Task: estimate the MACE-MPA-0 (machine-learned potential) result for Ag5 Cl2 N1 S4 in Amm2, #38 (remark: without LO-TO splitting).
Answer: highest zone-center phonon frequency 584 cm-1